Formula	Space group	Case	Functional	Remark	Result
InGaSe₂	R3m, #160	-	DFT-PBE	doubtful: it includes the strain energy of another functional's geometry	ΔH_f -0.53 eV/atom
ZnSnCTe (11-20)	R3m, #160	5.7 Å thick film	WC	-	density of states within about 0.2 eV of the Fermi energy 0.377 states/eV per atom
Mn2ZnAl	P4/mmm	(110) surface, 5.7 Å film	DFT-PBEsol	-	density of states within about 0.2 eV of the Fermi energy 0.818 states/eV per atom; spin polarization around the Fermi energy -34.01 %; highest spin magnetic moment among all atomic sites 3.001 Bohr magnetons
MgZnF4	Cmmm	(100) surface, 10.1 Å film	PBE0@PBE	-	calculated minimum vertical band gap 7.391 eV
Hf₃S₄Se₂	-	vanadium substitutional on Hf (next to 5 S and 1 Se) in a sheet, 1 in every 9 substituted	DFT-PBEsol	-	cell parameter a 3.575 Å; b 18.72 Å; thickness excluding van der Waals radii 3.274 Å; average distance from the dopant site to its 6 nearest neighbors 2.438 Å; per-atom area change ΔA/A_0 -2.724 %
MnSe2O6	P21/c	Sb substituting for Se, 25% Sb	LAK	-	total spin magnetic moment of the cell 5 Bohr magnetons; highest spin magnetic moment among all atomic sites 2.865 Bohr magnetons
Mg₃ZnO₄	Pm-3m, #221	neutral O monovacancy (V_O) (next to 6 Mg), supercell of 32 atoms	DFT-PBEsol	-	avg. 1NN radial relaxation around the defect (+ outward, − inward) 0.017 Å; greatest distance moved by any host atom 0.017 Å
HfTa2Nb3N6	Pm	neutral Ta-on-Nb antisite (site 2 of 3), 24-atom cell	DFT-PBEsol	-	avg. 1NN radial relaxation around the defect (+ outward, − inward) -0.013 Å; greatest distance moved by any host atom 0.015 Å
BaTaSbO6	P312	-	DFT-PBEsol	without LO-TO splitting	top zone-centre optical mode 719 1/cm
YAuPb (110)	F-43m, #216	9.5 Å thick film	DFT-PBEsol	-	nearest-neighbor distance averaged over all atoms 2.866 Å; film thickness measured between the outermost atomic centers 7.743 Å; smallest interatomic separation 2.785 Å
HfTaB₂	P4/mmm, #123	-	DFT (r2SCAN)	-	density of states within about 0.2 eV of the Fermi energy 0.297 states/eV per atom; average band velocity magnitude at E_F 8.309 10⁵ m/s
Cd₂SSe	R3m, #160	Sb substitutional on Se (Sb_Se), 14.3% Sb substitution	r²SCAN+D3(BJ)	-	total spin magnetic moment of the cell 1 Bohr magnetons; highest spin magnetic moment among all atomic sites 0.219 Bohr magnetons
Sb₂SeTe₂	Pm, #6	2D slab, 2 layers thick	DFT (r2SCAN)	doubtful	valence band maximum below the vacuum level 5.08 eV
Ga₃Al₂As₂Sb₃ (11-20)	R3m, #160	8.5 Å thick film	DFT-PBE	-	nearest-neighbor distance averaged over all atoms 2.570 Å; film thickness measured between the outermost atomic centers 7.327 Å; smallest interatomic separation 2.446 Å
MoVSTe₃	P3m1, #156	neutral Mo antisite on the vanadium site (Mo_V), 24-atom cell, chemical potentials of the pure elements	PBE+D3(BJ)	-	ΔE_f 0.32 eV
NiCu2	C2/m	(100) surface, 11.4 Å film	DFT (LDA)	-	density of states within about 0.2 eV of the Fermi energy 0.951 states/eV per atom